Relaxed structures from a DFT study of the reaction O-GeH3* + H2O → O-GeH2(OH)* + H2 (co-reactant's ligand exchange; following O-H* + Ge2H6 → O-GeH3* + GeH4; the grafted Ge is bonded to one O of the surface; GeH3 = germyl) on α-cristobalite SiO2(101) with 4.9 single silanols per nm²

They can include metastable forms, forms that only their symmetry keeps from distorting, and reference structures, such as a clean host or a free molecule. Many lattices were held, and may come from another functional. Learned potentials proposed many of the starting structures, and made any amorphous part.

A slab (1 Ge, 18 H, 64 O and 32 Si atoms), relaxed in r2SCAN+rVV10 with the first 40 atoms held:
115
Lattice="12.8567 0 0 -2.0524 12.6918 0 0 0 22.5" pbc="T T F"
H 7.08 2.814 6
H 3.353 5.987 6
H -0.375 9.16 6
H 8.755 12.333 6
H 1.73 0.184 6.474
H 10.859 3.357 6.474
H 7.132 6.53 6.474
H 3.405 9.703 6.474
O 5.86 1.102 7.332
O 2.133 4.275 7.332
O 11.262 7.448 7.332
O 7.535 10.621 7.332
Si 6.589 2.542 7.355
Si 2.862 5.715 7.355
Si -0.866 8.888 7.355
Si 8.264 12.061 7.355
Si 2.254 0.295 7.843
O 9.267 0.518 7.774
Si 11.383 3.467 7.843
O 5.539 3.691 7.774
Si 7.656 6.64 7.843
O 1.812 6.864 7.774
Si 3.929 9.813 7.843
O 10.941 10.037 7.774
O 0 2.816 7.898
O 9.129 5.989 7.898
O 5.402 9.162 7.898
O 1.675 12.335 7.898
Si 5.232 0.017 8.345
O 2.383 1.84 8.29
Si 1.505 3.19 8.345
O 11.512 5.013 8.29
Si 10.634 6.363 8.345
O 7.785 8.186 8.29
Si 6.907 9.536 8.345
O 4.058 11.358 8.29
O 7.806 2.577 8.414
O 4.078 5.75 8.414
O 0.351 8.923 8.414
O 9.481 12.096 8.414
Si 9.107 1.72 8.853
O 10.409 2.677 8.865
Si 5.379 4.893 8.854
O 6.682 5.848 8.865
Si 1.65 8.066 8.855
O 2.954 9.02 8.866
Si 10.776 11.238 8.85
O -0.773 12.188 8.867
O 5.261 0.633 9.836
O 1.532 3.827 9.826
O 10.665 7.007 9.821
O 6.927 10.18 9.822
O 10.531 10.666 10.34
O 8.926 1.152 10.354
O 5.187 4.33 10.359
O 1.456 7.503 10.36
O 0.092 2.141 11.235
O 9.195 5.337 11.214
O 5.46 8.519 11.229
Si 4.598 0.399 11.286
Si 0.861 3.568 11.266
Si 9.983 6.752 11.254
Si 6.252 9.935 11.262
O 1.725 11.693 11.27
O 3.596 1.629 11.599
O -0.166 4.769 11.598
O 8.96 7.956 11.584
O 5.239 11.144 11.602
Si 9.393 1.366 11.892
Si 5.657 4.544 11.896
Si 1.914 7.704 11.902
Si 11.034 10.846 11.867
O -0.354 10.205 12.027
O 10.866 0.757 12.147
O 7.13 3.937 12.145
O 3.392 7.109 12.15
O 9.51 2.934 12.269
O 5.768 6.11 12.279
O 2.011 9.264 12.316
O -1.682 12.406 12.271
O 5.748 0.407 12.424
Si 12.419 1.109 12.378
O 2.018 3.595 12.398
Si 8.679 4.312 12.369
O 11.138 6.762 12.388
Si 4.939 7.492 12.378
O 7.413 9.941 12.389
Si 1.164 10.643 12.373
Si 3.35 2.744 12.748
Si -0.4 5.894 12.743
Si 8.727 9.067 12.742
O 8.333 0.593 12.831
O 4.606 3.758 12.843
O 0.869 6.894 12.838
O 10.001 10.061 12.838
Si 5.035 12.252 12.773
O -0.192 1.801 13.836
O 8.914 5.026 13.819
O 5.162 8.201 13.833
O 1.308 11.345 13.819
O 8.377 8.323 14.149
H 0.72 1.764 14.16
O 3.011 2.007 14.163
H 9.819 4.975 14.161
O -0.752 5.168 14.159
H 6.071 8.177 14.169
H 4.943 10.567 14.23
O 4.838 11.526 14.208
H 3.427 1.148 14.307
H -0.397 4.282 14.301
H 8.694 7.416 14.257
H 2.721 9.554 15.254
Ge 1.649 10.619 15.43
H 0.33 10.035 15.925
H 2.108 11.801 16.27

A slab (1 Ge, 18 H, 64 O and 32 Si atoms), relaxed in r2SCAN+rVV10 with the first 40 atoms held:
115
Lattice="12.8567 0 0 -2.0524 12.6918 0 0 0 22.5" pbc="T T F"
H 7.08 2.814 6
H 3.353 5.987 6
H -0.375 9.16 6
H 8.755 12.333 6
H 1.73 0.184 6.474
H 10.859 3.357 6.474
H 7.132 6.53 6.474
H 3.405 9.703 6.474
O 5.86 1.102 7.332
O 2.133 4.275 7.332
O 11.262 7.448 7.332
O 7.535 10.621 7.332
Si 6.589 2.542 7.355
Si 2.862 5.715 7.355
Si -0.866 8.888 7.355
Si 8.264 12.061 7.355
Si 2.254 0.295 7.843
O 9.267 0.518 7.774
Si 11.383 3.467 7.843
O 5.539 3.691 7.774
Si 7.656 6.64 7.843
O 1.812 6.864 7.774
Si 3.929 9.813 7.843
O 10.941 10.037 7.774
O 0 2.816 7.898
O 9.129 5.989 7.898
O 5.402 9.162 7.898
O 1.675 12.335 7.898
Si 5.232 0.017 8.345
O 2.383 1.84 8.29
Si 1.505 3.19 8.345
O 11.512 5.013 8.29
Si 10.634 6.363 8.345
O 7.785 8.186 8.29
Si 6.907 9.536 8.345
O 4.058 11.358 8.29
O 7.806 2.577 8.414
O 4.078 5.75 8.414
O 0.351 8.923 8.414
O 9.481 12.096 8.414
Si 9.106 1.72 8.853
O 10.409 2.676 8.866
Si 5.377 4.891 8.852
O 6.68 5.848 8.866
Si 1.651 8.065 8.855
O 2.953 9.021 8.865
Si 10.781 11.239 8.854
O -0.773 12.194 8.866
O 5.254 0.669 9.816
O 1.529 3.836 9.822
O 10.666 7.009 9.82
O 6.895 10.172 9.831
O 5.186 4.297 10.343
O 8.92 1.157 10.358
O 1.46 7.493 10.356
O 10.59 10.675 10.358
Si 4.57 0.424 11.25
O 0.06 2.18 11.231
O 9.162 5.369 11.216
Si 9.97 6.775 11.25
O 1.739 11.693 11.224
Si 0.847 3.597 11.258
O 5.435 8.551 11.297
Si 6.234 9.961 11.288
O 3.541 1.63 11.569
O -0.172 4.808 11.579
O 8.965 7.998 11.562
O 5.243 11.189 11.635
Si 9.385 1.391 11.893
Si 5.646 4.525 11.88
Si 1.917 7.705 11.898
Si 11.054 10.89 11.897
O 7.121 3.926 12.149
O 10.852 0.778 12.163
O 5.76 6.097 12.221
O 3.382 7.09 12.166
O -0.328 10.291 12.155
O 9.511 2.962 12.252
O 2.034 9.273 12.269
O -1.691 12.456 12.277
O 5.723 0.463 12.38
Si 12.402 1.152 12.383
O 2.001 3.617 12.392
Si 8.663 4.331 12.365
O 11.116 6.779 12.392
Si 4.93 7.471 12.405
O 7.42 9.975 12.392
Si 1.223 10.663 12.374
Si 3.322 2.741 12.731
Si -0.413 5.918 12.737
Si 8.734 9.098 12.731
O 4.593 3.738 12.827
O 0.849 6.925 12.835
O 10.003 10.097 12.841
Si 5.001 12.32 12.778
O 8.327 0.63 12.852
O -0.211 1.855 13.837
O 8.901 5.036 13.819
O 1.471 11.368 13.827
O 5.158 8.069 13.897
O 2.975 1.993 14.138
O -0.761 5.173 14.144
O 8.398 8.337 14.134
H 3.309 1.094 14.25
H 0.703 1.821 14.16
H 9.811 4.994 14.151
H 8.713 7.428 14.23
H 6.079 8.135 14.187
H 2.382 11.32 14.152
O 4.668 11.655 14.205
H -0.418 4.279 14.268
H 6.863 10.41 15.152
Ge 5.626 11.149 15.639
H 4.672 10.262 16.421
H 5.978 12.43 16.385

A slab (1 Ge, 18 H, 64 O and 32 Si atoms), relaxed in r2SCAN+rVV10 with the first 40 atoms held:
115
Lattice="12.8567 0 0 -2.0524 12.6918 0 0 0 22.5" pbc="T T F"
H 7.08 2.814 6
H 3.353 5.987 6
H -0.375 9.16 6
H 8.755 12.333 6
H 1.73 0.184 6.474
H 10.859 3.357 6.474
H 7.132 6.53 6.474
H 3.405 9.703 6.474
O 5.86 1.102 7.332
O 2.133 4.275 7.332
O 11.262 7.448 7.332
O 7.535 10.621 7.332
Si 6.589 2.542 7.355
Si 2.862 5.715 7.355
Si -0.866 8.888 7.355
Si 8.264 12.061 7.355
Si 2.254 0.295 7.843
O 9.267 0.518 7.774
Si 11.383 3.467 7.843
O 5.539 3.691 7.774
Si 7.656 6.64 7.843
O 1.812 6.864 7.774
Si 3.929 9.813 7.843
O 10.941 10.037 7.774
O 0 2.816 7.898
O 9.129 5.989 7.898
O 5.402 9.162 7.898
O 1.675 12.335 7.898
Si 5.232 0.017 8.345
O 2.383 1.84 8.29
Si 1.505 3.19 8.345
O 11.512 5.013 8.29
Si 10.634 6.363 8.345
O 7.785 8.186 8.29
Si 6.907 9.536 8.345
O 4.058 11.358 8.29
O 7.806 2.577 8.414
O 4.078 5.75 8.414
O 0.351 8.923 8.414
O 9.481 12.096 8.414
Si 9.107 1.721 8.849
O 10.409 2.678 8.865
Si 5.378 4.891 8.852
O 6.679 5.848 8.865
Si 1.65 8.064 8.854
O 2.953 9.02 8.866
Si 10.781 11.238 8.854
O -0.774 12.194 8.866
O 5.256 0.654 9.826
O 1.53 3.838 9.82
O 10.658 7.015 9.819
O 6.898 10.17 9.832
O 8.929 1.149 10.349
O 5.191 4.291 10.341
O 1.451 7.488 10.351
O 10.59 10.67 10.356
O 0.064 2.183 11.232
O 9.155 5.386 11.221
O 1.729 11.692 11.24
Si 4.573 0.415 11.263
Si 0.85 3.6 11.258
Si 9.968 6.787 11.254
O 5.432 8.558 11.301
Si 6.233 9.966 11.288
O 3.556 1.631 11.58
O -0.17 4.809 11.582
O 8.968 8.011 11.581
O 5.248 11.201 11.625
Si 9.4 1.401 11.878
Si 5.657 4.526 11.875
Si 1.92 7.695 11.89
Si 11.058 10.889 11.893
O 7.129 3.921 12.146
O 3.385 7.072 12.138
O 10.86 0.777 12.161
O 9.533 2.974 12.219
O 5.774 6.099 12.204
O -0.331 10.275 12.152
O 2.042 9.263 12.259
O -1.676 12.457 12.261
O 5.716 0.437 12.408
Si 12.412 1.149 12.38
O 2.008 3.619 12.389
Si 8.672 4.332 12.361
O 11.122 6.786 12.389
Si 4.928 7.463 12.395
O 7.411 9.984 12.4
Si 1.22 10.646 12.378
Si 3.33 2.75 12.732
Si -0.411 5.922 12.737
Si 8.731 9.116 12.744
O 8.327 0.662 12.833
O 4.601 3.747 12.827
O 0.856 6.921 12.835
O 9.999 10.117 12.844
Si 5.022 12.326 12.777
O -0.2 1.84 13.838
O 8.912 5.012 13.825
O 1.458 11.328 13.842
O 5.126 8.045 13.895
O 2.978 2.017 14.146
H 9.825 4.978 14.148
O -0.768 5.183 14.145
H 0.714 1.806 14.159
H 6.037 8.132 14.206
O 8.392 8.379 14.156
H 2.355 11.246 14.194
O 4.783 11.659 14.223
H 3.358 1.143 14.295
H -0.396 4.305 14.293
H 8.742 7.49 14.291
H 7.355 11.472 15.005
Ge 5.945 11.331 15.559
H 5.622 9.921 16.026
H 5.637 12.374 16.626

A slab (1 Ge, 18 H, 64 O and 32 Si atoms), relaxed in r2SCAN+rVV10 with the first 40 atoms held:
115
Lattice="12.8567 0 0 -2.0524 12.6918 0 0 0 22.5" pbc="T T F"
H 7.08 2.814 6
H 3.353 5.987 6
H -0.375 9.16 6
H 8.755 12.333 6
H 1.73 0.184 6.474
H 10.859 3.357 6.474
H 7.132 6.53 6.474
H 3.405 9.703 6.474
O 5.86 1.102 7.332
O 2.133 4.275 7.332
O 11.262 7.448 7.332
O 7.535 10.621 7.332
Si 6.589 2.542 7.355
Si 2.862 5.715 7.355
Si -0.866 8.888 7.355
Si 8.264 12.061 7.355
Si 2.254 0.294 7.843
O 9.266 0.518 7.774
Si 11.383 3.467 7.843
O 5.539 3.691 7.774
Si 7.656 6.64 7.843
O 1.812 6.864 7.774
Si 3.929 9.813 7.843
O 10.942 10.037 7.774
O 0 2.816 7.898
O 9.129 5.989 7.898
O 5.402 9.162 7.898
O 1.675 12.335 7.898
Si 5.232 0.017 8.345
O 2.383 1.84 8.29
Si 1.505 3.19 8.345
O 11.512 5.013 8.29
Si 10.634 6.363 8.345
O 7.785 8.186 8.29
Si 6.907 9.536 8.345
O 4.058 11.358 8.29
O 7.806 2.577 8.414
O 4.078 5.75 8.414
O 0.351 8.923 8.414
O 9.48 12.096 8.414
Si 9.107 1.72 8.854
O 10.409 2.676 8.865
Si 5.379 4.893 8.855
O 6.681 5.848 8.866
Si 1.65 8.066 8.855
O 2.954 9.02 8.866
Si 10.776 11.238 8.851
O -0.774 12.189 8.867
O 5.257 0.632 9.838
O 1.53 3.828 9.826
O 10.665 7.009 9.821
O 6.929 10.181 9.822
O 10.532 10.663 10.34
O 8.927 1.152 10.355
O 5.19 4.331 10.359
O 1.457 7.501 10.359
O 0.092 2.143 11.238
O 9.197 5.338 11.215
O 5.456 8.524 11.227
Si 4.595 0.402 11.29
Si 0.86 3.57 11.266
Si 9.983 6.755 11.254
Si 6.251 9.938 11.26
O 1.719 11.698 11.278
O 3.598 1.636 11.602
O -0.168 4.771 11.599
O 8.958 7.958 11.583
O 5.24 11.148 11.598
Si 9.394 1.368 11.892
Si 5.66 4.549 11.895
Si 1.915 7.704 11.9
Si 11.034 10.844 11.868
O -0.355 10.201 12.032
O 10.866 0.758 12.15
O 7.132 3.941 12.148
O 3.393 7.109 12.152
O 9.512 2.936 12.268
O 5.772 6.116 12.274
O 2.013 9.265 12.31
O -1.682 12.404 12.268
O 5.747 0.409 12.425
Si 12.42 1.108 12.38
O 2.017 3.601 12.398
Si 8.682 4.315 12.371
O 11.138 6.767 12.388
Si 4.94 7.495 12.376
O 7.411 9.942 12.389
Si 1.163 10.641 12.378
Si 3.35 2.753 12.749
Si -0.401 5.898 12.742
Si 8.724 9.068 12.741
O 8.333 0.596 12.831
O 4.607 3.767 12.844
O 0.87 6.895 12.838
O 9.999 10.061 12.838
Si 5.035 12.255 12.772
O -0.189 1.795 13.84
O 8.919 5.027 13.821
O 5.166 8.203 13.831
O 1.308 11.334 13.827
O 8.373 8.323 14.147
H 0.725 1.758 14.162
O 3.008 2.026 14.167
H 9.827 4.979 14.158
O -0.757 5.175 14.16
H 6.076 8.179 14.164
H 4.947 10.567 14.227
O 4.838 11.526 14.206
H 3.457 1.19 14.343
H -0.388 4.297 14.315
H 8.695 7.419 14.26
H 2.764 9.556 15.237
Ge 1.683 10.61 15.431
H 0.379 10.008 15.947
H 2.14 11.795 16.267

A slab (1 Ge, 18 H, 64 O and 32 Si atoms), relaxed in r2SCAN+rVV10 with the first 40 atoms held:
115
Lattice="12.8567 0 0 -2.0524 12.6918 0 0 0 25" pbc="T T F"
H 7.08 2.814 6
H 3.353 5.987 6
H -0.375 9.16 6
H 8.755 12.333 6
H 1.73 0.184 6.474
H 10.859 3.357 6.474
H 7.132 6.53 6.474
H 3.405 9.703 6.474
O 5.86 1.102 7.332
O 2.133 4.275 7.332
O 11.262 7.448 7.332
O 7.535 10.621 7.332
Si 6.589 2.542 7.355
Si 2.862 5.715 7.355
Si -0.866 8.888 7.355
Si 8.264 12.061 7.355
Si 2.254 0.294 7.843
O 9.266 0.518 7.774
Si 11.383 3.467 7.843
O 5.539 3.691 7.774
Si 7.656 6.64 7.843
O 1.812 6.864 7.774
Si 3.929 9.813 7.843
O 10.942 10.037 7.774
O 0 2.816 7.898
O 9.129 5.989 7.898
O 5.402 9.162 7.898
O 1.675 12.335 7.898
Si 5.232 0.017 8.345
O 2.383 1.84 8.29
Si 1.505 3.19 8.345
O 11.512 5.013 8.29
Si 10.634 6.363 8.345
O 7.785 8.186 8.29
Si 6.907 9.536 8.345
O 4.058 11.358 8.29
O 7.806 2.577 8.414
O 4.078 5.75 8.414
O 0.351 8.923 8.414
O 9.48 12.096 8.414
Si 9.107 1.72 8.854
O 10.409 2.676 8.865
Si 5.379 4.893 8.854
O 6.681 5.848 8.866
Si 1.651 8.066 8.855
O 2.955 9.02 8.867
Si 10.776 11.238 8.851
O -0.773 12.189 8.868
O 5.259 0.632 9.837
O 1.53 3.828 9.826
O 10.665 7.009 9.821
O 6.928 10.18 9.822
O 10.534 10.664 10.341
O 8.926 1.153 10.355
O 5.187 4.331 10.358
O 1.455 7.502 10.358
O 0.092 2.142 11.236
O 9.195 5.337 11.213
O 5.455 8.521 11.225
Si 4.596 0.4 11.288
Si 0.859 3.569 11.265
Si 9.98 6.754 11.253
Si 6.25 9.936 11.26
O 1.72 11.696 11.272
O 3.597 1.632 11.601
O -0.168 4.771 11.597
O 8.956 7.956 11.582
O 5.238 11.145 11.597
Si 9.393 1.369 11.893
Si 5.657 4.547 11.895
Si 1.914 7.706 11.899
Si 11.034 10.845 11.869
O -0.354 10.205 12.035
O 10.865 0.76 12.149
O 7.13 3.94 12.146
O 3.391 7.108 12.148
O 9.509 2.936 12.271
O 5.768 6.113 12.278
O 2.012 9.265 12.31
O -1.685 12.406 12.27
O 5.747 0.405 12.425
Si 12.419 1.11 12.379
O 2.017 3.599 12.397
Si 8.679 4.315 12.37
O 11.135 6.766 12.387
Si 4.937 7.494 12.375
O 7.409 9.941 12.388
Si 1.164 10.644 12.376
Si 3.348 2.748 12.747
Si -0.403 5.897 12.741
Si 8.723 9.067 12.741
O 8.332 0.595 12.829
O 4.605 3.762 12.843
O 0.867 6.897 12.835
O 9.998 10.06 12.836
Si 5.037 12.252 12.771
O -0.19 1.8 13.837
O 8.914 5.031 13.818
O 5.16 8.206 13.829
O 1.318 11.34 13.823
O 8.372 8.322 14.147
H 0.724 1.767 14.158
O 3.005 2.02 14.165
H 9.82 4.981 14.16
O -0.758 5.175 14.158
H 6.07 8.185 14.163
H 4.936 10.562 14.221
O 4.847 11.522 14.205
H 3.444 1.177 14.333
H -0.394 4.294 14.31
H 8.69 7.417 14.258
H 2.792 9.572 15.229
Ge 1.704 10.617 15.425
H 0.406 10.005 15.942
H 2.152 11.806 16.26

A slab (1 Ge, 20 H, 65 O and 32 Si atoms), relaxed in r2SCAN+rVV10 with the first 40 atoms held:
118
Lattice="12.8567 0 0 -2.0524 12.6918 0 0 0 25" pbc="T T F"
H 7.08 2.814 6
H 3.353 5.987 6
H -0.375 9.16 6
H 8.755 12.333 6
H 1.73 0.184 6.474
H 10.859 3.357 6.474
H 7.132 6.53 6.474
H 3.405 9.703 6.474
O 5.86 1.102 7.332
O 2.133 4.275 7.332
O 11.262 7.448 7.332
O 7.535 10.621 7.332
Si 6.589 2.542 7.355
Si 2.862 5.715 7.355
Si -0.866 8.888 7.355
Si 8.264 12.061 7.355
Si 2.254 0.294 7.843
O 9.266 0.518 7.774
Si 11.383 3.467 7.843
O 5.539 3.691 7.774
Si 7.656 6.64 7.843
O 1.812 6.864 7.774
Si 3.929 9.813 7.843
O 10.942 10.037 7.774
O 0 2.816 7.898
O 9.129 5.989 7.898
O 5.402 9.162 7.898
O 1.675 12.335 7.898
Si 5.232 0.017 8.345
O 2.383 1.84 8.29
Si 1.505 3.19 8.345
O 11.512 5.013 8.29
Si 10.634 6.363 8.345
O 7.785 8.186 8.29
Si 6.907 9.536 8.345
O 4.058 11.358 8.29
O 7.806 2.577 8.414
O 4.078 5.75 8.414
O 0.351 8.923 8.414
O 9.48 12.096 8.414
Si 5.379 4.891 8.849
Si 9.109 1.721 8.851
O 10.409 2.679 8.863
O 6.678 5.85 8.865
Si 1.651 8.066 8.856
O 2.955 9.019 8.866
Si 10.775 11.238 8.85
O -0.773 12.187 8.868
O 5.264 0.63 9.837
O 1.536 3.831 9.825
O 10.677 7.018 9.815
O 6.891 10.177 9.829
O 8.943 1.149 10.349
O 5.193 4.291 10.337
O 10.524 10.664 10.339
O 1.466 7.499 10.36
O 0.127 2.128 11.237
O 9.188 5.357 11.188
Si 9.989 6.763 11.245
Si 4.616 0.399 11.295
Si 0.878 3.563 11.268
O 5.449 8.561 11.307
Si 6.25 9.975 11.296
O 1.764 11.68 11.293
O 3.598 1.622 11.598
O -0.161 4.755 11.606
O 8.972 7.97 11.573
O 5.262 11.189 11.674
Si 9.429 1.391 11.877
Si 5.683 4.517 11.863
Si 1.922 7.696 11.903
Si 11.05 10.832 11.859
O -0.34 10.177 11.991
O 10.894 0.762 12.134
O 7.157 3.915 12.116
O 9.571 2.966 12.22
O 5.795 6.094 12.192
O 3.395 7.082 12.156
Si 8.701 4.317 12.34
O 2.026 9.252 12.321
O -1.658 12.388 12.272
O 5.756 0.432 12.437
Si 12.449 1.096 12.377
O 2.038 3.599 12.397
O 11.141 6.756 12.382
Si 4.946 7.451 12.373
O 7.445 9.966 12.386
Si 1.171 10.628 12.373
Si 3.37 2.745 12.742
Si -0.398 5.888 12.741
Si 8.741 9.074 12.738
O 8.361 0.67 12.832
O 4.634 3.752 12.829
O 0.872 6.885 12.835
O 10.031 10.047 12.846
Si 5.067 12.324 12.836
O -0.162 1.78 13.839
O 8.923 5.026 13.795
O 1.242 11.326 13.825
O 5.166 8.016 13.895
H 9.826 4.968 14.144
O 8.373 8.317 14.135
H 0.751 1.746 14.161
O 3.037 2.028 14.17
O -0.759 5.174 14.163
H 8.694 7.412 14.241
H 6.087 8.184 14.153
H -0.381 4.303 14.328
O 4.995 11.731 14.319
H 3.538 1.229 14.368
H 4.339 11.058 14.604
H 3.997 9.008 14.83
H 0.511 9.172 15.29
O 3.49 9.706 15.295
Ge 0.498 10.693 15.338
H -0.925 11.251 15.344
H 3.771 9.64 16.214
H 1.331 11.275 16.469

A slab (1 Ge, 20 H, 65 O and 32 Si atoms), relaxed in r2SCAN+rVV10 with the first 40 atoms held:
118
Lattice="12.8567 0 0 -2.0524 12.6918 0 0 0 25" pbc="T T F"
H 7.08 2.814 6
H 3.353 5.987 6
H -0.375 9.16 6
H 8.755 12.333 6
H 1.73 0.184 6.474
H 10.859 3.357 6.474
H 7.132 6.53 6.474
H 3.405 9.703 6.474
O 5.86 1.102 7.332
O 2.133 4.275 7.332
O 11.262 7.448 7.332
O 7.535 10.621 7.332
Si 6.589 2.542 7.355
Si 2.862 5.715 7.355
Si -0.866 8.888 7.355
Si 8.264 12.061 7.355
Si 2.254 0.294 7.843
O 9.266 0.518 7.774
Si 11.383 3.467 7.843
O 5.539 3.691 7.774
Si 7.656 6.64 7.843
O 1.812 6.864 7.774
Si 3.929 9.813 7.843
O 10.942 10.037 7.774
O 0 2.816 7.898
O 9.129 5.989 7.898
O 5.402 9.162 7.898
O 1.675 12.335 7.898
Si 5.232 0.017 8.345
O 2.383 1.84 8.29
Si 1.505 3.19 8.345
O 11.512 5.013 8.29
Si 10.634 6.363 8.345
O 7.785 8.186 8.29
Si 6.907 9.536 8.345
O 4.058 11.358 8.29
O 7.806 2.577 8.414
O 4.078 5.75 8.414
O 0.351 8.923 8.414
O 9.48 12.096 8.414
Si 9.11 1.721 8.849
Si 1.648 8.065 8.849
O 10.409 2.68 8.862
Si 5.379 4.893 8.852
O 6.679 5.85 8.864
O 2.953 9.018 8.868
Si 10.775 11.237 8.851
O -0.773 12.187 8.867
O 5.252 0.612 9.848
O 1.545 3.842 9.817
O 10.683 7.021 9.813
O 6.892 10.167 9.835
O 8.946 1.15 10.346
O 5.199 4.313 10.349
O 1.435 7.471 10.337
O 10.53 10.663 10.339
O 0.161 2.108 11.21
O 9.194 5.355 11.177
Si 9.997 6.759 11.242
Si 4.632 0.394 11.323
Si 0.889 3.553 11.257
O 5.459 8.552 11.328
Si 6.268 9.961 11.31
O 1.771 11.68 11.351
O 3.621 1.619 11.638
O -0.17 4.725 11.597
O 8.984 7.964 11.579
O 5.287 11.18 11.694
Si 9.453 1.396 11.866
Si 5.697 4.53 11.876
Si 1.921 7.642 11.867
Si 11.064 10.825 11.858
O -0.323 10.168 11.974
O 10.918 0.764 12.108
O 7.17 3.916 12.112
O 3.398 7.022 12.074
O 9.592 2.971 12.209
O 5.813 6.102 12.238
Si 8.714 4.317 12.333
O 2.044 9.199 12.289
O -1.638 12.38 12.271
O 5.79 0.426 12.446
Si 12.473 1.09 12.359
O 2.051 3.604 12.381
O 11.152 6.739 12.377
Si 4.924 7.44 12.375
O 7.465 9.95 12.397
Si 1.187 10.576 12.377
Si -0.397 5.857 12.735
O 8.392 0.678 12.829
Si 3.38 2.764 12.759
O 4.652 3.76 12.841
O 0.885 6.844 12.823
Si 8.764 9.061 12.753
O 10.051 10.042 12.847
Si 5.106 12.326 12.844
O -0.144 1.796 13.812
O 8.937 5.026 13.787
O 5 8.026 13.902
O 1.293 11.137 13.892
H 9.838 4.97 14.138
H 0.761 1.743 14.155
O 3.016 2.105 14.204
O -0.752 5.143 14.156
H 8.692 7.377 14.227
H 5.881 8.227 14.249
O 8.434 8.305 14.155
H -0.4 4.255 14.3
O 5.058 11.761 14.339
H 3.64 1.479 14.586
H 4.42 11.084 14.656
H 3.747 9.1 14.808
H 0.936 8.801 15.206
O 3.427 9.877 15.303
Ge 1.67 10.131 15.32
H 5.403 0.588 15.577
H 4.933 0.827 16.108
H 1.381 11.01 16.519

A slab (1 Ge, 20 H, 65 O and 32 Si atoms), relaxed in r2SCAN+rVV10 with the first 40 atoms held:
118
Lattice="12.8567 0 0 -2.0524 12.6918 0 0 0 25" pbc="T T F"
H 7.08 2.814 6
H 3.353 5.987 6
H -0.375 9.16 6
H 8.755 12.333 6
H 1.73 0.184 6.474
H 10.859 3.357 6.474
H 7.132 6.53 6.474
H 3.405 9.703 6.474
O 5.86 1.102 7.332
O 2.133 4.275 7.332
O 11.262 7.448 7.332
O 7.535 10.621 7.332
Si 6.589 2.542 7.355
Si 2.862 5.715 7.355
Si -0.866 8.888 7.355
Si 8.264 12.061 7.355
Si 2.254 0.294 7.843
O 9.266 0.518 7.774
Si 11.383 3.467 7.843
O 5.539 3.691 7.774
Si 7.656 6.64 7.843
O 1.812 6.864 7.774
Si 3.929 9.813 7.843
O 10.942 10.037 7.774
O 0 2.816 7.898
O 9.129 5.989 7.898
O 5.402 9.162 7.898
O 1.675 12.335 7.898
Si 5.232 0.017 8.345
O 2.383 1.84 8.29
Si 1.505 3.19 8.345
O 11.512 5.013 8.29
Si 10.634 6.363 8.345
O 7.785 8.186 8.29
Si 6.907 9.536 8.345
O 4.058 11.358 8.29
O 7.806 2.577 8.414
O 4.078 5.75 8.414
O 0.351 8.923 8.414
O 9.48 12.096 8.414
Si 10.774 11.238 8.845
Si 9.11 1.72 8.854
O 10.41 2.678 8.865
Si 5.379 4.893 8.856
O 6.681 5.849 8.864
Si 1.65 8.064 8.852
O 2.952 9.023 8.867
O -0.771 12.185 8.871
O 1.537 3.847 9.814
O 10.682 7.018 9.815
O 6.932 10.185 9.823
O 5.215 0.608 9.851
O 1.458 7.477 10.346
O 10.509 10.656 10.327
O 8.956 1.154 10.361
O 5.201 4.33 10.361
O 0.188 2.116 11.241
O 9.234 5.326 11.195
Si 10.01 6.746 11.249
O 5.471 8.527 11.226
Si 4.627 0.433 11.346
Si 0.901 3.572 11.265
Si 6.277 9.931 11.271
O 1.778 11.717 11.461
O -0.171 4.737 11.605
O 8.976 7.937 11.586
O 5.276 11.141 11.64
O 3.635 1.659 11.686
Si 11.051 10.816 11.838
Si 9.467 1.374 11.886
Si 5.696 4.553 11.891
Si 1.942 7.665 11.879
O -0.341 10.146 11.946
O 10.943 0.774 12.131
O 7.17 3.935 12.122
O 3.423 7.069 12.104
O 9.561 2.941 12.269
O 5.828 6.124 12.257
O 2.041 9.226 12.283
O -1.63 12.365 12.259
O 5.851 0.477 12.402
Si 12.504 1.089 12.381
O 2.066 3.658 12.376
Si 8.716 4.311 12.355
O 11.167 6.76 12.381
Si 4.959 7.481 12.361
O 7.445 9.924 12.391
Si 1.153 10.57 12.408
Si -0.381 5.877 12.738
Si 8.755 9.046 12.746
O 8.433 0.587 12.842
Si 3.376 2.807 12.813
O 0.903 6.857 12.825
O 10.035 10.037 12.834
Si 5.107 12.29 12.771
O 4.657 3.798 12.867
O -0.091 1.753 13.844
O 8.944 5.037 13.802
O 5.142 8.183 13.823
O 1.137 11.078 13.948
H 0.835 1.778 14.141
O 2.983 2.182 14.244
H 9.847 4.979 14.15
O -0.748 5.181 14.166
H 8.699 7.379 14.235
H 6.038 8.16 14.186
O 8.431 8.304 14.158
O 4.881 11.631 14.241
H 4.874 10.668 14.3
H -0.331 4.335 14.368
H 3.621 1.572 14.707
H 2.136 12.291 14.794
H -0.204 8.956 14.897
H -1.187 11.267 15.244
H 5.456 0.272 15.312
Ge 0.07 10.41 15.259
O 4.494 0.337 15.357
H 0.896 10.574 16.521
